Crystal  Symmetry  Case  Functional  Remark  Surface energy [J/m2]  lab value
hexagonal TaP (11-20) surface  P-6m2  8.2 Å thick film  PET-OMat-S (machine-learned potential)  -  2.35  -
bct Sn (100) surface  I4/mmm  9.9 Å thick film  PET-OMAD-S (machine-learned potential)  -  0.51  Sn (I41/amd): mean surface energy 0.685 J/m² (in Sn vapour, wire stretching)
orthorhombic CsBaI3 (001) surface  Pnma  10.1 Å thick film  DFT (r2SCAN)  -  0.15  -
cubic Cu (111) surface  Fm-3m  8.2 Å thick film  PET-MAD-S 1.6 (machine-learned potential)  -  1.59  Cu (Fm-3m): mean surface energy 1.65 J/m² (solid-vapour)
alpha-PbO2-type SnO2  Pbcn  (001) surface, 5.2 Å film  MACE-MPA-0 (machine-learned potential)  -  1.25  -
rhombohedral ZnSiN2 (11-20) surface  R3m  4.6 Å thick film  PET-OMat-S (machine-learned potential)  -  1.33  -
monoclinic GaAlB2N4 (010) surface  Cm  7.1 Å thick film  PBE+D3(BJ)  doubtful: it includes the strain energy of another functional's geometry  1.59  -
monoclinic ZrO2 (001) surface  -  10.6 Å thick film  MACE-MPA-0 (machine-learned potential)  -  1.10  ZrO2 (monoclinic, P21/c): mean surface energy 2.9 J/m² (surface enthalpy, hydrated surface, averaged over facets, calorimetry on nanoparticles)
tetragonal BaCdSbF (100) surface  P4/nmm  6.8 Å thick film  DFT (PBEsol)  -  0.58  -
MnGaGe  P4/nmm  (100) surface, 7.9 Å film  DFT (r2SCAN)  doubtful: it includes the strain energy of another functional's geometry  1.06  -
rhombohedral ordered W0.8Mo0.2 (0001) surface  R-3m  9.1 Å thick film  DFT (r2SCAN)  -  3.84  -
trigonal ordered In0.5Ga0.5P (11-20) surface  P3m1  4.0 Å thick film  DFT (PBEsol)  -  0.55  -
TaNbC2  R-3m  (010) surface, 9.4 Å film  DFT (PBE)  doubtful: it includes the strain energy of another functional's geometry  3.20  -
tetragonal ordered KBr0.5I0.5 (110) surface  P4/mmm  8.9 Å thick film  PET-OMAD-S+D3(BJ) (machine-learned potential)  -  0.32  -
TiMoSi2  Pmn21  (100) surface, 5.9 Å film  SevenNet-l3i5 (machine-learned potential)  -  1.52  -
L11 PtCu (11-20) surface  R-3m  5.4 Å thick film  DFT (PBEsol)  -  2.23  -